Compound & Space group & lab value & Functional & Remark & Ratio of bulk modulus to shear modulus & Longitudinal speed of sound [km/s] & Transverse sound velocity [km/s] & Average sound velocity [km/s] & Debye temperature [K] & Minimum phonon thermal conductivity [W/m-K] \\
\hline
Dy6FeTe2 & P-62m, No. 189 & - & r²SCAN+rVV10 & metallic, and in good metals electrons carry most of the heat & 1.72 & 3.48 & 1.99 & 2.21 & 222 & 0.47 \\
SnIrSe4 & C2/m & - & r²SCAN+rVV10 & metallic, and in good metals electrons carry most of the heat & 2.41 & 3.19 & 1.65 & 1.84 & 192 & 0.44 \\
MgO12Si4Ti2 & P1, No. 1 & - & r²SCAN+U & - & 2.08 & 8.03 & 4.34 & 4.85 & 643 & 1.8 \\
TiMo2Ge6 & C222 & - & DFT (r2SCAN) & metallic, and in good metals electrons carry most of the heat & 1.37 & 6.17 & 3.75 & 4.15 & 497 & 1.2 \\
CLa6N3O2 & C2/m, No. 12 & - & DFT (r2SCAN) & metallic, and in good metals electrons carry most of the heat & 1.86 & 5.58 & 3.12 & 3.48 & 391 & 0.94 \\
AgLaO8S2 & P-3m1, No. 164 & - & DFT (r2SCAN) & - & 5.84 & 4.39 & 1.64 & 1.86 & 224 & 0.70 \\
Ga2NiPtTi2 & P-6m2, No. 187 & - & DFT (r2SCAN) & metallic, and in good metals electrons carry most of the heat & 2.51 & 5.17 & 2.64 & 2.95 & 360 & 0.97 \\
Rh5TiZn4 & P4/mmm, No. 123 & - & DFT (r2SCAN) & metallic, and in good metals electrons carry most of the heat & 2.38 & 5.54 & 2.88 & 3.22 & 402 & 1.1 \\
Bi6CaY5 & C2/m, No. 12 & - & r²SCAN+rVV10 & metallic, and in good metals electrons carry most of the heat & 1.88 & 3.53 & 1.97 & 2.19 & 207 & 0.42 \\
IrMgO6Zn2 & R3, No. 146 & - & DFT (r2SCAN) & - & 2.38 & 6.13 & 3.18 & 3.56 & 484 & 1.5 \\
GeYZn11 & C2/m, No. 12 & - & DFT (r2SCAN) & metallic, and in good metals electrons carry most of the heat & 2.03 & 4.46 & 2.43 & 2.71 & 324 & 0.83 \\
half-Heusler ZrNiGe & F-43m & - & DFT (r2SCAN) & - & 1.70 & 6.03 & 3.46 & 3.85 & 448 & 1.1 \\
Ba2YCu4O8 & Cmmm & Debye temperature = 350 K (calorimetric, low-temperature limit) & DFT (r2SCAN) & - & 2.35 & 5.49 & 2.86 & 3.20 & 401 & 1.1 \\
Fe3Mo2Si & P6_3/mmc, No. 194 & - & DFT (r2SCAN) & metallic, and in good metals electrons carry most of the heat & 1.76 & 6.73 & 3.83 & 4.26 & 543 & 1.5 \\
AlBiCl4Se & I-4, No. 82 & - & r²SCAN+rVV10 & - & 2.29 & 2.75 & 1.44 & 1.61 & 158 & 0.34 \\
Ga2BiP & I-42d & - & r²SCAN+rVV10 & - & 1.62 & 4.28 & 2.49 & 2.76 & 281 & 0.60 \\
C13H14Cl2N2Pb & P2_1/m, No. 11 & - & r²SCAN+rVV10 & - & 3.87 & 3.00 & 1.31 & 1.48 & 200 & 0.64 \\
Sr8Ru3N8 & C2/m & - & DFT (r2SCAN) & - & 1.94 & 4.77 & 2.63 & 2.94 & 325 & 0.77 \\
Ag4Hf & I4/m, No. 87 & - & DFT (r2SCAN) & metallic, and in good metals electrons carry most of the heat & 3.04 & 3.91 & 1.87 & 2.10 & 240 & 0.63 \\
F3I & Pnma, No. 62 & - & r²SCAN+rVV10 & - & 2.13 & 2.90 & 1.56 & 1.74 & 204 & 0.52 \\
B2 PtZr & - & - & DFT (r2SCAN) & metallic, and in good metals electrons carry most of the heat & 10.1 & 3.98 & 1.18 & 1.34 & 151 & 0.50 \\
Al2Ga9Mg3 & Immm, No. 71 & - & DFT (r2SCAN) & metallic, and in good metals electrons carry most of the heat & 3.52 & 4.16 & 1.89 & 2.13 & 241 & 0.64 \\
Nb2VMn3 & P63/mmc & - & DFT (r2SCAN) & metallic, and in good metals electrons carry most of the heat & 1.64 & 5.63 & 3.26 & 3.62 & 442 & 1.1 \\
C12H15ClO3 & P-1, No. 2 & - & r²SCAN+rVV10 & - & 1.96 & 3.98 & 2.19 & 2.45 & 353 & 1.1 \\